Computed values

When BiInK2I5Br (P1) is calculated with hybrid DFT (HSE06), the average distance d_avg from I to the 4 nearest atoms is 3.436 Å.